Computed values

Au_Ta substitutional defect in amorphous Ni50Ta50, mean over sites; PBEsol on r2SCAN geometries (remark: not checked against measurements; a learned potential made the glass; only 2 sites gave a value; sites were chosen for an easy hop of the host's atom); attractive interaction energy with a neighbouring Ta vacancy (negative if repulsive) 0.04 eV; energy barrier for hopping into an adjacent Ta vacancy 0.34 eV
P on Ta's site in amorphous Ta4N, mean over sites; PBEsol on r2SCAN geometries (remark: not checked against measurements; a learned potential made the glass; some hops differ from the host atom's; some hops don't start from their lowest state; sites were chosen for an easy hop of the host's atom); attractive interaction energy with a neighbouring Ta vacancy (negative if repulsive) -0.54 eV
K_Ta substitutional defect in amorphous Ta40W35Si25, mean over sites; PBEsol on r2SCAN geometries (remark: not checked against measurements; a learned potential made the glass; only 1 site gave a value; sites were chosen for an easy hop of the host's atom); attractive interaction energy with a neighbouring Ta vacancy (negative if repulsive) 1.55 eV
Sb on Ta's site in amorphous TaB2, mean over sites; DFT (r2SCAN) (remark: not checked against measurements; a learned potential made the glass; sites were chosen for an easy hop of the host's atom); attractive interaction energy with a neighbouring Ta vacancy (negative if repulsive) 0.63 eV
Ge_Ta substitutional defect in amorphous Ta40W35Si25, mean over sites; DFT (r2SCAN) (remark: not checked against measurements; a learned potential made the glass; only 1 site gave a value; sites were chosen for an easy hop of the host's atom); attractive interaction energy with a neighbouring Ta vacancy (negative if repulsive) 0.31 eV; energy barrier for hopping into an adjacent Ta vacancy 0.13 eV; vacancy-hop activation energy relative to Ta self-diffusion (migration barrier difference minus binding energy) -0.66 eV
Mg_Ta substitutional defect in amorphous Ta75Si25, mean over sites; DFT (r2SCAN) (remark: not checked against measurements; a learned potential made the glass; sites were chosen for an easy hop of the host's atom); attractive interaction energy with a neighbouring Ta vacancy (negative if repulsive) 0.36 eV